Computed values

DFT-LDA gives a Cd substitutional on Ge (CdGe) in Ni₂Ge in #194 (dopant: Cd, 16.7%) a D(E) averaged from about 0.4 eV below to about 0.4 eV above E_F of 0.603 states/eV per atom.

GGA-PBEsol predicts that InAl₂GaO₆ in #146 has an E_mix (ref. InGa₃O₆ and InAl₃O₆, both R3) of -1.186 meV atom⁻¹.

GGA-PBE predicts that the (010) surface of TiMoP2 in Imm2 (8.3 Å film) has a calculated band gap of 0.00 eV.

r²SCAN gives A15 Nb₃Ge a unit-cell parameter a of 5.144 Å. In the lab, it shows a = 5.166 Å (β-W).

r²SCAN gives ordered Al₀.₅Ga₀.₅As (010) in #8 (film 4.0 angstroms in thickness) an electron affinity (EA) of 3.68 eV.

WC gives SnPbSSe (112̄0) in #156 (film 8.1 angstroms in thickness) (remark: doubtful: the cells may differ in a second way, such as a distortion that only some of them made, so their differences needn't come from the stated change) a calculated minimum direct band gap of 1.026 eV.

PBE+D3(BJ) gives MgPb₃I₈ in #10 a hole effective mass m_h* harmonically averaged over directions of 1.020 m_0.

GGA-PBE gives WGeSi in #107 (remark: doubtful: it includes the strain energy of another functional's geometry) a heat of formation of -0.09 eV/atom.

PBE+D3(BJ) gives a sheet of 2H-VS2 in P63/mmc (2 layers) a magnetization M of 0.30 μB/atom.

PBE+D3(BJ) predicts that a neutral S-on-Mo antisite (site 2 of 3) in TaMo3S8 in Pmm2 (24-atom cell) has an average outward displacement of the defect's nearest neighbors of 0.040 Å and a largest host-atom relaxation distance of 0.066 Å.

PET-MAD-S 1.6+D3(BJ) (machine-learned potential) gives ZrHfTi₂O₈ in #6 an average volume per atom of 18.7 Å3/atom.

r²SCAN predicts that the (110) surface of TiZrCN in P4/mmm (4.5 Å film) has a mean nearest-neighbour (NN) spacing of 2.126 Å, a slab thickness between the outermost nuclei of 2.248 Å and a smallest interatomic separation of 2.030 Å.

GGA-PBEsol predicts that MgCdZn₂Se₄ in #6 has a calculated largest gap near E_F of 1.080 eV and a calculated highest occupied to lowest unoccupied eigenvalue gap of 1.080 eV.

revPBE+D3(BJ) gives a neutral Se vacancy (3-fold site) in a sheet of Sb2Se3 (35-atom cell, Se-rich) (remark: doubtful: it includes the strain energy of another functional's geometry) a defect formation enthalpy ΔH_f of 1.65 eV.

rSCAN gives cubic Mg₂Ge (111) (film 11.1 angstroms in thickness) an E_vac − E_VBM of 3.45 eV.

r²SCAN predicts that a neutral As antisite on the In site (AsIn) (next to 3 As and 1 Sb) in In₂Ga₂SbAs₃ in #160 (32-atom cell, μ_i = μ_i(pure element)) has a defect formation enthalpy ΔH_f of 1.90 eV.